CuMnIn2Se4 [I-42m] was studied in r2SCAN+rVV10, where its mean Bader basin volume (Cu) equals 15.9 Å³, its mean Bader basin volume (Mn) equals 15.8 Å³, its mean Bader basin volume (In) equals 23.3 Å³ and its mean Bader basin volume (Se) equals 32.7 Å³.
Within r2SCAN, BiCu3Se3 [R-3, #148] is found to have a mean Bader basin volume (Bi) of 23.4 Å³, a mean Bader basin volume (Cu) of 13.8 Å³ and a mean Bader basin volume (Se) of 27.4 Å³.
Ca4Mg [I4/m, #87] was studied in r2SCAN, where its mean Bader basin volume (Ca) equals 27.0 Å³ and its mean Bader basin volume (Mg) equals 85.5 Å³.
Within r2SCAN+U, Sr2CoMoO6 [Fm-3m, #225] is found to have a mean Bader basin volume (Sr) of 16.1 Å³, a mean Bader basin volume (Co) of 8.4 Å³, a mean Bader basin volume (Mo) of 8.1 Å³ and a mean Bader basin volume (O) of 12.6 Å³.
Within r2SCAN, Sr3Cu2Zn4 [P-6m2, #187] is found to have a mean Bader basin volume (Sr) of 20.7 Å³, a mean Bader basin volume (Cu) of 25.1 Å³ and a mean Bader basin volume (Zn) of 26.4 Å³.
Within r2SCAN, Ca4ZnGa3 [Pmm2] is found to have a mean Bader basin volume (Ca) of 16.2 Å³, a mean Bader basin volume (Zn) of 33.7 Å³ and a mean Bader basin volume (Ga) of 35.9 Å³.
Within r2SCAN, TaPd2Pt [I-4m2] is found to have a mean Bader basin volume (Ta) of 12.6 Å³, a mean Bader basin volume (Pd) of 15.3 Å³ and a mean Bader basin volume (Pt) of 18.1 Å³.
VPtSi [Pnma, #62] was studied in r2SCAN, where its mean Bader basin volume (V) equals 10.7 Å³, its mean Bader basin volume (Pt) equals 21.1 Å³ and its mean Bader basin volume (Si) equals 11.4 Å³.
Within r2SCAN, PrPdSi [P21/c, #14] is found to have a mean Bader basin volume (Pr) of 20.4 Å³, a mean Bader basin volume (Pd) of 22.7 Å³ and a mean Bader basin volume (Si) of 20.1 Å³.
CaIrGaAl3 [Pmma] was studied in r2SCAN, where its mean Bader basin volume (Ca) equals 13.9 Å³, its mean Bader basin volume (Ir) equals 37.4 Å³, its mean Bader basin volume (Ga) equals 21.1 Å³ and its mean Bader basin volume (Al) equals 12.7 Å³.
C2H8AuClN4S2 [C2/c] was studied in r2SCAN+rVV10, where its mean Bader basin volume (Au) equals 26.7 Å³, its mean Bader basin volume (C) equals 6.4 Å³, its mean Bader basin volume (N) equals 15.7 Å³, its mean Bader basin volume (H) equals 3.2 Å³, its mean Bader basin volume (S) equals 26.2 Å³ and its mean Bader basin volume (Cl) equals 35.4 Å³.
Within r2SCAN, CaTe2O5 [P21/c, #14] is found to have a mean Bader basin volume (Ca) of 12.1 Å³, a mean Bader basin volume (Te) of 21.0 Å³ and a mean Bader basin volume (O) of 16.5 Å³.
Zr2AuGa [P4/mmm, #123] was studied in r2SCAN, where its mean Bader basin volume (Zr) equals 15.7 Å³, its mean Bader basin volume (Au) equals 23.6 Å³ and its mean Bader basin volume (Ga) equals 20.9 Å³.
CuFe2Ti3(PO4)6 [P1, #1] was studied in r2SCAN+U, where its mean Bader basin volume (Cu) equals 8.7 Å³, its mean Bader basin volume (Fe) equals 11.0 Å³, its mean Bader basin volume (Ti) equals 6.8 Å³, its mean Bader basin volume (P) equals 2.8 Å³ and its mean Bader basin volume (O) equals 15.2 Å³.
MgMnO(PO4) [Cc, #9] was studied in r2SCAN+U, where its mean Bader basin volume (Mg) equals 5.2 Å³, its mean Bader basin volume (Mn) equals 8.0 Å³, its mean Bader basin volume (P) equals 2.8 Å³ and its mean Bader basin volume (O) equals 14.2 Å³.
Within r2SCAN, YCr6P4 [P-6m2] is found to have a mean Bader basin volume (Y) of 14.1 Å³, a mean Bader basin volume (Cr) of 11.3 Å³ and a mean Bader basin volume (P) of 19.2 Å³.
Within r2SCAN, Pd2ZnAl2 [P4/mbm, #127] is found to have a mean Bader basin volume (Pd) of 23.2 Å³, a mean Bader basin volume (Zn) of 14.7 Å³ and a mean Bader basin volume (Al) of 7.1 Å³.
Within r2SCAN+rVV10, BiSiTe3 [P-31m, #162] is found to have a mean Bader basin volume (Bi) of 27.0 Å³, a mean Bader basin volume (Si) of 16.4 Å³ and a mean Bader basin volume (Te) of 41.6 Å³.
LiGa(CO3)2 [R-3] was studied in r2SCAN, where its mean Bader basin volume (Li) equals 3.2 Å³, its mean Bader basin volume (Ga) equals 6.9 Å³, its mean Bader basin volume (C) equals 2.8 Å³ and its mean Bader basin volume (O) equals 12.3 Å³.
Within r2SCAN, La2IrGe2 [C2/m, #12] is found to have a mean Bader basin volume (La) of 23.0 Å³, a mean Bader basin volume (Ir) of 26.7 Å³ and a mean Bader basin volume (Ge) of 24.4 Å³.
CeBS3 [Pna21, #33] was studied in r2SCAN, where its mean Bader basin volume (Ce) equals 19.8 Å³, its mean Bader basin volume (B) equals 4.1 Å³ and its mean Bader basin volume (S) equals 26.7 Å³.
Within r2SCAN, Li3SrOsN3 [R-3, #148] is found to have a mean Bader basin volume (Li) of 3.1 Å³, a mean Bader basin volume (Sr) of 17.2 Å³, a mean Bader basin volume (Os) of 17.2 Å³ and a mean Bader basin volume (N) of 17.9 Å³.
CuPN2 [I-42d] was studied in r2SCAN, where its mean Bader basin volume (Cu) equals 11.0 Å³, its mean Bader basin volume (P) equals 3.4 Å³ and its mean Bader basin volume (N) equals 11.9 Å³.
Within r2SCAN, Ba8Ga7 [P213, #198] is found to have a mean Bader basin volume (Ba) of 35.9 Å³ and a mean Bader basin volume (Ga) of 37.7 Å³.